Calculated properties

At the PBE+D3(BJ) level, HfZrV2S8 (space group P2/m) shows a net magnetization of 0.17 μ_B/atom.
According to SCAN, Al2NP (space group P3m1) has an E_f of -0.86 eV/atom.
According to DFT (PBEsol), a two-dimensional crystal of NiO (cell parameters taken from SnO) has an average DOS within approximately ±0.4 eV of the Fermi level of 1.152 states/eV per atom, a spin polarisation near the Fermi level of -29.97 %, a highest zone-center phonon frequency of the computed cell of 560.9 1/cm and a largest single-site spin moment (m_max) of 0.565 Bohr magnetons.
At the DFT (PBE) level, Zr5CuPb3 (space group P6_3/mcm) (under 2 GPa) shows a change in cell volume of -1.861 %.
According to DFT (PBE), TiMoN2 (space group P6_3/mmc) (under biaxial strain of -1% in the (0001) plane) has an average DOS within approximately ±0.2 eV of the Fermi level of 0.582 states/eV per atom.
At the DFT (PBEsol) level, TiCrC2 (space group R-3m) shows an average volume per atom of 8.9 Å³/atom.
According to optB88-vdW, SnSi2 (space group I4_1/amd) has an E_f of 0.39 eV/atom.
At the DFT-LDA level, Ge11C3 (space group Cm) (remark: doubtful: it includes the strain energy of another functional's geometry) shows an E_f of 0.42 eV/atom.
At the DFT (r2SCAN) level, RuCo2NiSi8 (space group Pmmm) shows a unit-cell parameter a of 3.754 angstrom, a b-axis lattice constant of 5.563 angstrom, a unit-cell parameter c of 7.570 angstrom, a crystal density of 5.276 g/cm³ and an average nearest-neighbor distance of 2.315 angstrom.
At the DFT-LDA level, ordered AlAs0.5Sb0.5 (space group P-4m2) shows a directionally averaged hole effective mass (harmonic mean) of 0.177 mₑ.
At the HSE06@PBE level, K2TaNbO6 (space group P4/mmm) (+3.6% shear strain between [100] and [001]) shows a calculated direct gap Eg,dir of 3.830 eV.
According to DFT (PBE), monoclinic CoGe (space group C2/m) has an average volume per atom of 13.4 Å³/atom.
According to DFT (PBE), ordered Sn0.125Ge0.125Si0.75 (space group R3m) (+3.6% biaxial strain in (0001), no Poisson relaxation) has a strain energy per atom of 31.90 meV/atom and an average in-plane normal stress (+ tensile, − compressive) of 5.832 GPa.
At the DFT (r2SCAN) level, ordered HgSe0.5Te0.5 (space group R3m) shows a wavenumber of the lowest-lying optical phonon at the Brillouin zone centre (negative if imaginary) of 17.65 1/cm.
According to DFT (r2SCAN), rock-salt PbSe has a calculated direct gap Eg,dir of 0.673 eV. As measured, it has a smallest direct gap of 0.29 eV (rocksalt, 300 K, direct).
At the SCAN level, Cd3HgZn2Te6 (space group P3m1) (under 4.5 GPa) shows a me* of 0.07 mₑ.